[r2SCAN] manganese indium zirconium sulfide MnInZrS3 in No. 63 (remark: metallic, and in good metals electrons carry most of the heat): bulk over shear modulus = 1.49, longitudinal sound speed = 3.74 km/s, transverse sound speed = 2.22 km/s, mean sound speed = 2.46 km/s, Debye temperature = 263 K, minimum lattice thermal conductivity = 0.59 W/(m K)